amorphous Al2O3 with 7.2 OH/nm², reaction MoF6 → MoF5* + F* at a full inhibitor layer of ethanol (bound by EtOH + OH* → C2H5O* + H2O; 5.4 per nm²), 1.11 nm² supercell
functional: rev-vdW-DF2//r2SCAN+rVV10
remark: not checked against measurements; one patch of a glass that a learned potential made; the slab has a lower form
ΔE_TS, inhibited minus uninhibited surface, each at its best site: 1.06 eV